compound; case; method; remark; result
the reaction RhCl(PF3)2* → Rh(PF3)2* + Cl* on Rh(111) precovered with 5.1 O per nm²; 1.57 nm² cell; harmonic transition-state theory on rev-vdW-DF2; "this method missed its lab check on clean surfaces' barriers; the barrier may be too high, as the path starts above the reactants' lowest state; may be too fast, as any rise to the separated fragments isn't counted"; "log10 k_fwd (s⁻¹) at 200 °C 8.4; log10 k_fwd (s⁻¹) at 300 °C 9.2; log10 k_fwd (s⁻¹) at 400 °C 9.8; log10 of the unblocked reaction probability per gas-surface encounter at 300 °C (no blocking by the layer) 0.0"
HI* → H* + I* on CH₂CHCHCH₂-precovered Ru(0001) (2.0 CH₂CHCHCH₂/nm²); simulation cell of 1.02 nm² in the surface plane; harmonic transition-state theory on r2SCAN+rVV10//rev-vdW-DF2; the same calculation in rev-vdW-DF2 missed its lab check on clean surfaces' barriers; "log10 k_fwd (s⁻¹) at 200 °C 11.8; log10 k_fwd (s⁻¹) at 300 °C 12.0; log10 k_fwd (s⁻¹) at 400 °C 12.1; log10 of the reverse rate coefficient in s⁻¹ per surface site at 300 °C, for unit coverages of the reacting species -10.2"
CH₃OH* → CH₃O* + H* on Mo(321) precovered with 6.3 Br/nm²; simulation cell of 1.11 nm² in the surface plane; harmonic transition-state theory on rev-vdW-DF2; this method missed its lab check on clean surfaces' barriers; "log10 k_fwd (s⁻¹) at 200 °C 11.3; log10 k_fwd (s⁻¹) at 300 °C 11.6; log10 k_fwd (s⁻¹) at 400 °C 11.8; log10 of the reverse rate coefficient in s⁻¹ per surface site at 300 °C, for unit coverages of the reacting species -1.3"
reaction Ir(hfac)(CO)2* → Ir(CO)2* + hfac* on Ir(111) precovered with 5.6 CO per nm²; 1.61 nm² cell, hfac: hexafluoroacetylacetonate; harmonic transition-state theory on r2SCAN+rVV10//rev-vdW-DF2; "the same calculation in rev-vdW-DF2 missed its lab check on clean surfaces' barriers; DFT didn't follow the whole path; may be too fast, as any rise to the separated fragments isn't counted"; "log10 k_fwd (s⁻¹) at 200 °C 6.9; log10 k_fwd (s⁻¹) at 300 °C 8.0; log10 k_fwd (s⁻¹) at 400 °C 8.7; log10 of the unblocked reaction probability per gas-surface encounter at 300 °C (no blocking by the layer) 0.0"